Simulation summary

Q: What does r²SCAN with spin-orbit coupling give for BaB4O7 (space group C2)?
A: The valley splitting energy at the top of the valence band with the r2SCAN meta-GGA is 0.000 meV.

Task: estimate the r²SCAN with spin-orbit coupling result for LiAgCu₂I₄ (lithium silver copper iodide) (space group P4̄2m).
Answer: valley splitting energy at the top of the valence band with the r2SCAN meta-GGA 0.000 meV

Task: estimate the r²SCAN with spin-orbit coupling result for the Cs-Pb compound Cs₄Pb₅ (space group I4).
Answer: valley splitting energy at the top of the valence band with the r2SCAN meta-GGA 342 meV

Q: What does r²SCAN with spin-orbit coupling give for SrPb₃S₄ (strontium lead sulfide) (space group Pm3̄m)?
A: The valley splitting energy at the top of the valence band with the r2SCAN meta-GGA is 0.000 meV.